{"compound": "RbZn₂(BO₃)Cl₂", "space_group": "R32", "system": "V_Cl center", "method": "DD-RSH-CAM", "donor level (0/1+) above Ev [eV]": 6.39, "donor level (0/1+) below Ec [eV]": 2.33, "acceptor level (1-/0) above Ev [eV]": 7.11, "acceptor level (1-/0) below Ec [eV]": 1.61}